crystal  symmetry  method  result
La2IrZnIn  P21/m  DFT-r2SCAN  unscreened plasma energy of free electrons 2.83 eV; least unscreened plasma energy over polarisations 2.36 eV; lowest plasmon 12.26 eV; plasmonic quality −ε1/ε2 at 633 nm 0.01; sunlight absorbed by an opaque piece 42 %; daylight through a 10 nm film 25 %
Ir4PtAl5  P4/mmm  DFT-r2SCAN  shear modulus 108 GPa; Young's modulus 281 GPa; Poisson ratio 0.30; density 13.4 g/cm³; hydrostatic bulk modulus 238 GPa; universal anisotropy index 0.74
Bi6I12PbPt  #148  r²SCAN+rVV10  electrons per atom (filled shells, Pt 5d) 8.9; band centre from the valence band top (filled shells, Pt 5d) -3.74 eV; electrons per atom (filled shells, I 5p) 5.2; band centre from the valence band top (filled shells, I 5p) -2.63 eV
AsCrInO6  #102  r²SCAN+U shifted to the HSE06 gap  refractive index at long wavelengths 2.44; electronic permittivity 5.98; refractive index at 589 nm 2.75; birefringence at long wavelengths 0.076; birefringence at 589 nm 0.388; onset of direct absorption at 1 per μm 1.75 eV
BEuLiO3  #12  DFT-r2SCAN  site moments (Eu) 6.75 μB
CaH12O12P6Sn  #148  r²SCAN+rVV10  elastic constant (C15) 2.8 GPa
rock-salt vanadium carbide  -  DFT-r2SCAN  permittivity at 633 nm (ε1) 9.8; permittivity at 633 nm (ε2) 21
BaCaZn3  #63  DFT-r2SCAN  quadrupole coupling size (Ca) 0.551 MHz; highest NQR line (Ca) 0.113 MHz
Fe3MnO24P6Sn2  #146  r²SCAN+U  electrons per atom (filled shells, Mn 3d) 5.2; band centre from the valence band top (filled shells, Mn 3d) -2.53 eV; electrons per atom (filled shells, Fe 3d) 5.8; band centre from the valence band top (filled shells, Fe 3d) -6.19 eV; electrons per atom (filled shells, Sn 5s) 0.7; band centre from the valence band top (filled shells, Sn 5s) -10.20 eV
NaInSnSe4  I-4  r²SCAN+rVV10  mean Bader basin volume (Na) 10.6 Å³; mean Bader basin volume (In) 20.4 Å³; mean Bader basin volume (Sn) 21.6 Å³; mean Bader basin volume (Se) 40.5 Å³
Au5Cu2Si  #63  DFT-r2SCAN  interband ε2 (3 eV) 9.8; interband ε2 (5 eV) 5.3
BiLaPd2  #194  DFT-r2SCAN  states at Fermi level with spin-orbit coupling 0.47 per eV per atom